Simulation summary

At the HSE level, Zr3N2O3 (Cmcm, orthorhombic) shows a computed minimum vertical band gap of 4.207 eV.
According to PBE0, Al2GaAs3 (I-4m2, tetragonal) (+1% uniaxial strain parallel to [001]) has a computed minimum vertical band gap of 2.753 eV.